Simulation summary

F-terminated Si(100)-(2×1) (one F per dimer atom), etch step (*Si)2(*SiF)CF + HF(g) → (*Si)2CHF + *SiF2 (HF breaking the C-Si dimer bond; C in place of the reacting Si atom), cell area 1.18 nm²
functional: r2SCAN+rVV10
equilibrium length of the product's new C-H bond: 1.10 Å
equilibrium length of the product's new Si-F bond: 1.60 Å